Calculated properties

r2SCAN meta-GGA run on Cu3AsS4 [P-43m], neutral Cl interstitial (Cl_{i}), relative to the pure elements, supercell of 32 atoms finished: defect formation enthalpy ΔHf = 1.3 eV
PET-OMAD-S (machine-learned potential) run on Ca6RhPt [Amm2], neutral Ca vacancy (site 1 of 4), 24-atom cell, from the pure elements finished: defect formation enthalpy ΔHf = 1.9 eV